At the PBE level, Co₈Mn₂LaHo [Immm] shows an E_f of -0.04 eV/atom.
At the SevenNet-l3i5 (machine-learned potential) level, NbZrN₂ [P6̄] shows an E_f of -1.26 eV/atom.